Simulation summary

crystal & symmetry & case & functional & remark & result \\
\hline
TaTiN$_{2}$ & I4$_{1}$/amd, tetragonal & fluorine interstitial migration & r2SCAN meta-GGA & not checked against measurements; the real crystal is probably full of vacancies, unlike this ideal one & migration energy E$_{m}$ within the (001) plane excluding ZPE 1.03 eV; migration energy E$_{m}$ within the (001) plane including zero-point energy 1.02 eV \\
Nb4N3 & I4/mmm & O migration by the interstitial mechanism, at rest O takes a site of N and pushes that atom out & RPBE on rescaled r²SCAN geometries & not checked against measurements; the lowest interstitial has a host atom off its site, which may take a high barrier to reach; in the undisturbed crystal it would dissolve less, bind to vacancies more strongly and perhaps move faster; a lower path may have been missed; reaching this path from the most stable site may cost more & migration energy E$_{m}$ within the (001) plane excluding ZPE 3.15 eV; E$_{m}$ in the (001) plane (incl. r2SCAN ZPE) 3.13 eV \\